PtAu7 (space group Fm-3m, #225); DFT (PBEsol); softest optical mode frequency at q = 0 (negative if unstable): 60.15 1/cm; electron-phonon coupling strength λ: 0.139; electron mean free path λ (300 K): 34.02 nm
silver diphosphide (space group P21/c, #14), +2% biaxial strain in the (100) plane, other dimensions held; r2SCAN meta-GGA; strain-induced change in total energy: 8.181 meV/atom; average in-plane stress (tensile positive): 3.310 GPa
SnSi4C (space group Imm2, #44), at 12 GPa; DFT-LDA; mean density of states in a window of roughly ±0.2 eV centred on E_F: 0.217 states/eV per atom
GaInI6 (space group C2, #5); PET-MAD-S 1.6+D3(BJ) (machine-learned potential); bulk modulus: 15 GPa